Computed values

ZnGaGeN<sub>3</sub> (No. 4), temperature: 300 by Boltzmann equation in the hybrid HSE06 => mean lattice thermal conductivity at 300 K by the Boltzmann equation in HSE06 77.23 W/(m K), lattice thermal conductivity in HSE06 at 300 K in the worst direction 74.3 W/(m K), ratio of the best direction's lattice thermal conductivity to the worst's at 300 K by the Boltzmann equation in HSE06 1.10, mean width of the phonons, as a share of their frequency, at 300 K by the Boltzmann equation in HSE06 0.52 %, share of the lattice thermal conductivity that is tunnelling between modes at 300 K by the Boltzmann equation in HSE06 0.51 %
ZnGa4P4S (R3m), temperature: 300 by Boltzmann equation in the hybrid HSE06 => mean lattice thermal conductivity at 300 K by the Boltzmann equation in HSE06 35.19 W/(m K), lattice thermal conductivity in its worst direction at 300 K by the Boltzmann equation in HSE06 31.89 W/(m K), ratio of the best direction's lattice thermal conductivity to the worst's at 300 K by the Boltzmann equation in HSE06 1.16, mean width of the phonons, as a share of their frequency, at 300 K by the Boltzmann equation in HSE06 0.82 %, share of the lattice thermal conductivity that is tunnelling between modes at 300 K by the Boltzmann equation in HSE06 0.40 %